## AsIr$_2$P$_2$Rh$_4$ (space group I4mm)
DFT (PBEsol) results
magnetization M: 0.00 Bohr magnetons per atom

## YPd3S4 (space group Pm-3n), (111) surface
r2SCAN+rVV10 results
surface energy per unit area: 1.06 J m⁻²

## AsSSeTi (space group P$\bar{3}$m1)
r2SCAN meta-GGA results
magnetization M: 0.00 Bohr magnetons per atom

## cesium nickel copper selenide CsNi$_2$Cu$_2$Se$_2$ (space group Cmmm)
DFT (PBE) results
magnetization M: 0.00 Bohr magnetons per atom

## Mo3GaB3 (space group Cmcm), (010) surface
r2SCAN+rVV10 results
workfunction: 4.00 eV

## strontium tin selenide Sr$_3$Sn$_4$Se$_7$ (space group P1)
r2SCAN meta-GGA results
magnetization M: 0.00 Bohr magnetons per atom

## GaAlSiO5 (space group P-1), gap: G0W0, wavelength: 589, thickness: 500
r2SCAN with independent particles and G0W0's gap, where absorption reaches 1 per μm results
remark: by direct transitions alone, 0.45 eV above the indirect gap
E(α = 1 μm⁻¹): 8.22 eV

## La-Cu-Ga compound LaCuGa (space group Pnma)
DFT (PBEsol) results
ΔE$_f$: -0.47 eV/atom

## Hf-Zr compound HfZr$_2$ (space group Cmcm), (201) slab
r2SCAN meta-GGA results
surface energy per unit area: 2.01 J m⁻²

## iridium platinum silicide IrPtSi (space group Pnma), (201) slab
r2SCAN meta-GGA results
workfunction: 5.04 eV

## GdPdTl (space group P-62m)
r2SCAN meta-GGA results
largest atomic magnetic moment: 7.14 μ_B
magnetization: 1.28 T
abs((N_↑ − N_↓)/(N_↑ + N_↓)) at E$_F$: 13 %
energy change from FM to the most stable non-FM ordering: 3 meV per magnetic atom

## Cs2BeSiO4 (space group F-43m)
r2SCAN meta-GGA results
ΔE$_f$: -2.56 eV/atom

## scandium palladium silicide Sc$_2$PdSi (space group Pmmn)
r2SCAN meta-GGA results
magnetization M: 0.00 Bohr magnetons per atom

## strontium neodymium gallium oxide SrNdGaO$_4$ (space group I4mm), neutral vacancy on the O sublattice
r2SCAN meta-GGA results
remark: 4f moments left out
change in total supercell magnetisation on introducing a vacancy: 0.00 μ_B

## Heusler GaNi$_2$Zr (110) (space group Fm$\bar{3}$m), ISPIN = 1
r2SCAN meta-GGA results
workfunction: 3.86 eV

## O$_3$SbTl (0001) (space group P$\bar{3}$1c)
DD-RSH-CAM, with the vacuum from r2SCAN+rVV10 results
ionisation potential of the most stable crystal face calculated with DD-RSH-CAM: 5.85 eV
electron affinity (EA) from the DD-RSH-CAM hybrid functional: 1.81 eV

## NdAg2Si2 (space group I4/mmm)
r2SCAN meta-GGA results
remark: 4f moments left out
magnetization M: 0.00 Bohr magnetons per atom

## SeSi$_{53}$ (space group F$\bar{4}$3m)
r2SCAN meta-GGA results
mean atomic volume: 20.2 Å^3/atom

## sodium calcium bismuth oxide Na$_3$Ca$_2$BiO$_6$ (space group Fddd)
r2SCAN+rVV10 results
calculated direct gap E$_g$^dir: 2.45 eV

## Pt/Rh(111) with an interlayer of Re (200 °C)
VASP (RPBE) results
ε$_d$: -2.88 eV
E$_{exch}$ with layer 2 (minimum): 0.36 eV
ν_C–O (on-top CO): 2068 cm⁻¹
desorption T: 333 K

## LiBaSb (space group Pnma)
r2SCAN+rVV10 results
magnetization M: 0.00 Bohr magnetons per atom

## 2H-AgAlO$_2$
r2SCAN+rVV10 results
density: 6.35 g cm⁻³
formation energy ΔE$_{cp}$ relative to the most competing phases: -60 meV/atom
E$_{coh}$ per atom: 5.38 eV/atom

## Si incorporated in Ge(001) at ε = +1% under Te exposure with Δμ(Te) = −0.08 eV
r2SCAN meta-GGA results
surface energy γ: 0.232 J m⁻²
critical Δμ for surface clearing: -0.914 eV
distance from a phase boundary: 0.83 eV
E$_{seg}$: -0.111 eV

## lanthanum lutetium aluminum oxide LaLuAl$_2$O$_6$ (space group Pmn2$_1$)
r2SCAN+rVV10 results
ΔE$_f$: -3.65 eV/atom